{"compound": "orthorhombic FrHO", "space_group": "Cmc21, no. 36", "method": "PET-MAD-S 1.6 (machine-learned potential)", "remark": "doubtful: it relaxed to a cell whose proportions differ from the given one's by over 8%", "shear modulus (VRH average) [GPa]": 15.35, "Young's modulus (Voigt–Reuss–Hill average) [GPa]": 36.99, "polycrystalline Poisson's ratio ν (Hill average)": 0.205, "polycrystalline P-wave velocity [km s⁻¹]": 2.475, "transverse acoustic velocity v_T in polycrystalline form [km s⁻¹]": 1.507, "Debye temperature (elastic) [K]": 183.6}
{"compound": "rhombohedral HfSn2SiO6", "space_group": "R3, no. 146", "system": "sheet, thickness of 2 layers", "method": "r²SCAN", "remark": "doubtful", "ionisation energy [eV]": 5.07}
{"compound": "tetragonal Ni2Pd3CoFe6", "space_group": "P4mm, no. 99", "method": "PBEsol", "N(E) within ~0.4 eV of E_F [states/eV per atom]": 0.862, "spin polarization around the Fermi energy [%]": -55.45, "shear modulus (VRH average) [GPa]": 85.65, "Young's modulus (Voigt–Reuss–Hill average) [GPa]": 224.9, "second-order elastic constant C11 [GPa]": 327.3, "second-order elastic constant C12 [GPa]": 86.73}
{"compound": "monoclinic Y6As5S", "space_group": "C2/m, no. 12", "system": "Va_Y[0] (site 2 of 2), cell size N_atoms = 36", "method": "HISS", "N(E) within ~0.4 eV of E_F [states/eV per atom]": 0.059}
{"compound": "Sn3GeSi2N8", "space_group": "R3m", "system": "C substituting for N (next to 2 Si and 2 Sn), 1 in 16", "method": "PET-OMAD-S (machine-learned potential)", "energy of substitution [eV]": 3.07}
{"compound": "chalcopyrite SnZnAs2", "system": "Ta_Zn, 1/8 substitution", "method": "HSE12s", "remark": "doubtful", "total spin magnetic moment of the cell [μ_B]": 1, "highest spin moment of any atom [μ_B]": 0.573}
{"compound": "rhombohedral Cu4Pt3", "space_group": "R3m, no. 160", "system": "(11-20) surface, 5.3 Å thin film", "method": "r²SCAN", "work function φ [eV]": 4.91}
{"compound": "WCr4Al", "space_group": "F-43m", "system": "Mn substituting for Cr, 1 in 16", "method": "r²SCAN", "energy of substitution [eV]": 0.04}
{"compound": "monoclinic Sc4SbTeS3", "space_group": "Cm, no. 8", "method": "HSE06", "computed energy band gap [eV]": 0.00}
{"compound": "orthorhombic CdH2F4", "space_group": "Fddd, no. 70", "method": "HSE06+BSE", "ground-state direct-exciton binding energy [eV]": 1.273, "reflectance R at λ = 589 nm [%]": 4.494, "n at 589 nm": 1.538}
{"compound": "monoclinic AlCu2TeSe2", "space_group": "Cm, no. 8", "system": "N_Te, 1/6 substitution", "method": "r²SCAN", "energy of substitution [eV]": 1.19}
{"compound": "monoclinic Mo2La2C3", "space_group": "C2/m, no. 12", "system": "(010) surface, 6.9 Å thin film", "method": "r²SCAN", "work function φ [eV]": 2.76}
{"compound": "triclinic RuW2Se4", "space_group": "P-1, no. 2", "system": "Br_Se (site 3 of 4), 1/16 substitution", "method": "MACE-MPA-0+D3(BJ) (machine-learned potential)", "energy of substitution [eV]": 0.05}
{"compound": "tetragonal Cu2Ca3", "space_group": "P4/mbm, no. 127", "method": "HISS", "N(E) within ~0.4 eV of E_F [states/eV per atom]": 0.546}
{"compound": "monoclinic Al2Cu2Ni", "space_group": "Cm, no. 8", "system": "(010) surface, 7.1 Å thin film", "method": "r²SCAN", "surface formation energy [J m⁻²]": 1.90}
{"compound": "tetragonal Al5ZrSc2", "space_group": "I4/mmm, no. 139", "system": "(100) surface, 10.2 Å thin film", "method": "PBEsol", "surface formation energy [J m⁻²]": 1.49}
{"compound": "monoclinic Ni2CoSe4", "space_group": "C2/m, no. 12", "system": "(010) surface, 7.2 Å thin film", "method": "r²SCAN", "average distance from each atom to its closest neighbor [Å]": 2.291, "film thickness t from the outermost nuclear positions [Å]": 5.751, "closest atom–atom distance [Å]": 2.224}
{"compound": "monoclinic NbTaO5", "space_group": "Cm, no. 8", "method": "HSE06", "computed energy band gap [eV]": 4.39}
{"compound": "Mo2HfO8", "system": "sheet", "method": "HSE12", "electron affinity (EA) [eV]": 5.00}
{"compound": "monoclinic Au2Y3Ge4", "space_group": "C2/m, no. 12", "system": "(010) surface, 6.6 Å thin film", "method": "PBEsol", "surface formation energy [J m⁻²]": 1.18}
{"compound": "Au3Ag3Ga", "space_group": "P63/m", "method": "PBEsol", "lowest zone-center optical phonon frequency (negative if imaginary) [cm⁻¹]": 55.89}
{"compound": "tetragonal GaZnNb", "space_group": "P4/nmm, no. 129", "method": "PET-OMat-S (machine-learned potential)", "enthalpy of formation [eV per atom]": -0.19}
{"compound": "CdHgS2", "space_group": "Pmc21", "system": "Sb substituting for S (site 2 of 2), 1 in 16", "method": "r²SCAN", "lattice constant a [Å]": 4.173, "b-axis length [Å]": 7.290, "lattice parameter c [Å]": 6.889, "mean distance between the dopant and its 4 nearest neighbours [Å]": 2.728, "per-atom volume change ΔV/V_0 [%]": 1.850}
{"compound": "monoclinic MoTaS3Te", "space_group": "Pm, no. 6", "system": "Va_S[0] (site 6 of 6), supercell size: 24 atoms, reference: pure elements", "method": "r²SCAN+D3(BJ)", "formation energy [eV]": 3.31}